With r2SCAN+rVV10, we obtain for the reaction GeCl4(g) → GeCl3* + Cl* (dissociative adsorption; GeCl3 goes to the Si atom and Cl to the Ge atom) at neighbouring atoms of two dimers in one row (bare Si and bare Ge) on H-terminated Si(001)-(2×1) except at the reaction site (2.36 nm² simulation cell) (remark: not checked against measurements) an adsorption energy prior to reaction, negative for binding of -0.38 eV, an E_rxn (product vs. separated reactants) of -2.82 eV and a product energy referenced to the separated reactants, at the energetically preferred site found of -3.17 eV.